Calculated properties

## CsKAgNbS4 (C2/c)
r²SCAN, without spin-orbit coupling, at 300 K results
density-of-states mass of the electrons: 4.45 mₑ
density-of-states mass of the holes: 4.80 mₑ